DFT results

Calculations on RbKC2 (P-1) with PET-OMAD-S (machine-learned potential) yield a transverse speed of sound in a polycrystal of 1.768 km/s and an elastic Debye temperature of 196.5 K. Calculations on trigonal ZrTaCSn (P3m1, #156) (P3m1 ordered phase, 33% dissimilar pairs) with MACE-MPA-0 (machine-learned potential) yield a transverse speed of sound in a polycrystal of 2.913 km/s and an elastic Debye temperature of 376.7 K. Calculations on monoclinic ordered NaSbSe<sub>0.5</sub>S<sub>1.5</sub> (C2/m, #12) with PET-OMAD-S (machine-learned potential) yield a transverse speed of sound in a polycrystal of 2.374 km/s and an elastic Debye temperature of 274.8 K. With HSE06, we obtain for tetragonal Cr<sub>3</sub>HfCN<sub>3</sub> (P4/mmm, #123) a transverse speed of sound in a polycrystal of 4.988 km/s and an elastic Debye temperature of 760.9 K. With PBEsol, we obtain for BaAuSn (Pmmm) a transverse speed of sound in a polycrystal of 1.535 km/s and an elastic Debye temperature of 163.7 K. With PBEsol, we obtain for orthorhombic Mo<sub>3</sub>Pt<sub>5</sub> (Cmmm, #65) a transverse speed of sound in a polycrystal of 2.741 km/s and an elastic Debye temperature of 370.1 K. With BEEF-vdW, we obtain for tetragonal AuAg (I4<sub>1</sub>/amd, #141) (Fddd symmetry before relaxation) a transverse speed of sound in a polycrystal of 1.344 km/s and an elastic Debye temperature of 170.6 K. With GFN1-xTB (tight binding), we obtain for CuAgZnBr4 (P1) (P1 order with 67% unlike pairs) a transverse speed of sound in a polycrystal of 1.163 km/s and an elastic Debye temperature of 126.5 K. With HSE12s, we obtain for orthorhombic Ta<sub>3</sub>Au (Cmmm, #65) (under 8 GPa) a transverse speed of sound in a polycrystal of 1.891 km/s and an elastic Debye temperature of 246.7 K. Calculations on tetragonal CoNi<sub>12</sub>Au<sub>3</sub> (P4/mmm, #123) (in the unit cell of CoNi<sub>12</sub>Cu<sub>3</sub>) with PBEsol yield a transverse speed of sound in a polycrystal of 3.027 km/s and an elastic Debye temperature of 461.8 K. Calculations on rhombohedral NiGeO<sub>3</sub> (R32, #155) (R32 ordered phase, 88% dissimilar pairs) with rigid-ion Morse (force field) (remark: not the ground state) yield a transverse speed of sound in a polycrystal of 4.237 km/s and an elastic Debye temperature of 663.2 K. Calculations on YSc2InN4 (Cm) with r²SCAN yield a transverse speed of sound in a polycrystal of 4.572 km/s and an elastic Debye temperature of 648.6 K.